Computed values

tetragonal Ga<sub>9</sub>TiSc<sub>2</sub> (P4/mmm) by r²SCAN → heat of formation -0.46 eV per atom